Simulation summary

Within r2SCAN+rVV10, CH<sub>4</sub> on the bare MgO(100) surface (molecular adsorbate, areal density 0.71 nm⁻²) is found to have a shortest nonbonded H···Mg distance between adsorbate H and surface Mg of 2.56 Å and a largest Δr(C–H) upon adsorption of 0.005 Å.